Simulation summary

crystal  space group  system  method  result
CoSi2  R-3m  under -1% of biaxial strain in the (111) plane  SCAN  N(E) within ~0.4 eV of EF 0.339 states/eV per atom
Zn3STe2  I-4m2  (100) surface, 6.3 Å film  DFT (PBE)  specific surface energy 0.3 J m⁻²
Pt₄SSe₇  Pm  Pt-site Fe (site 3 of 3), 1 in 8  r2SCAN+rVV10  cell length a 5.059 Å; unit-cell parameter b 7.403 Å; c-axis lattice parameter 6.400 Å; average distance from the dopant site to its 6 nearest neighbors 2.379 Å; atomic volume change ΔΩ/Ω0 -5.369 %
HfNi3  P63/mmc  (0001) surface, 6.4 Å film  DFT (PBE)  work function φ 4.7 eV